DFT results

| formula | space group | system | method | remark | result | measured |
|---|---|---|---|---|---|---|
| Cu | - | migration of the Ru_{Cu}–V_{Cu} pair | r2SCAN | - | migration barrier (in all three dimensions) 1.23 eV; top of the highest hop in which the guest moves 1.23 eV; activation energy of diffusion 2.38 eV; vacancy formation energy 1.18 eV; solute-vacancy binding energy (positive if they attract) 0.03 eV | Cu (phase not stated): activation energy of diffusion = 61.5 kcal/mol (single crystal, for Ru, 1221 to 1335 K, tracer) |
| As1 Ga1 | - | migration of the Sn_{Ga}–V_{Ga} pair, q=-2 | HSE06 | this method missed its lab check | migration barrier (in all three dimensions) 2.19 eV | - |
| MgO | Fm-3m | Ga migration by the interstitial mechanism, rock-salt, charge +1 | r2SCAN | - | migration barrier (in all three dimensions) 1.34 eV | - |
| zinc-blende BAs | - | Siᵢ diffusion, q=0 | r2SCAN | this method missed its lab check | migration barrier (in all three dimensions) 1.89 eV | - |
| Te1 Zn1 | - | Nᵢ diffusion, q=-1 | HSE06 | The final single points moved r2SCAN's barrier by +0.13 eV, so it depends on the k-points, or on which electronic state a run finds | migration barrier (in all three dimensions) 0.92 eV | - |
| zinc-blende BN | - | migration of the Fe_{B}–V_{B} pair, q=-3, unpaired electrons: 1 | HSE06 | - | migration barrier (in all three dimensions) 4.52 eV; top of the highest hop in which the guest moves 1.78 eV | - |
| 4H-SiC | - | Sbᵢ diffusion, q=+3 | RPA+ on r2SCAN's orbitals | this method missed its lab check | migration barrier (within the (0 0 1) plane) 3.82 eV | - |
| HfO2 | P21/c | Sn migration by the vacancy mechanism, monoclinic, on Hf's site, paired with a vacancy of Hf, charge -4 | HSE06 | - | migration barrier (along [0 0 1]) 2.76 eV; top of the highest hop in which the guest moves 2.76 eV | - |
| B10 Ca1 La2 O19 | C2 | Caᵢ diffusion, ion charge: 2, path: the easiest | HSE06 on a learned potential's paths | - | migration barrier 1.88 eV | - |
| ordered ferroelectric Hf₀.₅Zr₀.₅O₂ | - | Agᵢ diffusion, q=+2, unpaired electrons: 1 | r2SCAN | - | migration barrier (along [1 0 0]) 1.55 eV; upper bound on the migration barrier (within the (0 1 0) plane) 1.64 eV; upper bound on the migration barrier (in all three dimensions) 2.63 eV | - |
| GaN | - | Pd migration by the interstitial mechanism, wurtzite, charge 0 | RPA+ on r2SCAN's orbitals | this method missed its lab check | migration barrier (within the (0 0 1) plane) 0.61 eV | - |
| spinel ZnGa2O4 | Fd-3m | O migration by the vacancy mechanism, charge: -2, path: the easiest | HSE06 on a learned potential's paths | - | migration barrier 1.26 eV | - |
| In1 P1 | - | Liᵢ diffusion, q=+1 | HSE06 | - | migration barrier (in all three dimensions) 0.62 eV | - |
| bulk 2H-WSe₂ | - | Pᵢ diffusion, q=+1 | HSE06 | r2SCAN's barrier changed by +0.12 eV from the smaller supercell to the larger, so it may not be converged in the cell's size; At the lowest form or the saddle a carrier is only weakly bound, and spreads over much of the supercell | migration barrier (within the (0 0 1) plane) 1.49 eV | - |
| ordered TiGe₀.₅Si₀.₅ | P2₁/m | migration of the Ge vacancy, path: the easiest | r2SCAN on a learned potential's paths | - | migration barrier 0.74 eV | - |
| wurtzite ZnSe | - | Znᵢ diffusion, ion charge: 2, path: the easiest | HSE06 on a learned potential's paths | - | migration barrier 0.19 eV | - |